We ran DFT-PBEsol on the hafnium zirconium tantalum nitride HfZr₄Ta₂N₇ (space group C2/m, no. 12) and found that its D(E) averaged from about 0.4 eV below to about 0.4 eV above EF is 0.344 states/eV per atom.
When the hafnium zirconium titanium nitride HfZrTiN₃ (space group P3m1, no. 156) is calculated with r2SCAN+D3(BJ)-ATM, the D(E) averaged from about 0.4 eV below to about 0.4 eV above EF is 0.339 states/eV per atom.
We ran DFT-PBEsol on a substitutional tungsten impurity at the tantalum site (site 1 of 2) in tantalum niobium phosphide Ta₂NbP₃ (space group C2, no. 5) (on 1 of 10 sublattice sites) and found that its D(E) averaged from about 0.4 eV below to about 0.4 eV above EF is 0.196 states/eV per atom.
We ran DFT (LDA) on the Cu-Al compound CuAl₃ (space group P4/mmm, no. 123) and found that its D(E) averaged from about 0.4 eV below to about 0.4 eV above EF is 0.335 states/eV per atom.